Calculated properties

* Bi$_{8}$Te$_{3}$S$_{9}$ (space group Pm): HSE06+D3(BJ) (remark: doubtful: the cell and its end members may not have kept one structure) Bi$_{2}$S$_{3}$–Bi$_{2}$Te$_{3}$ mixing energy (Pnma endmembers as reference) 21.22 meV atom⁻¹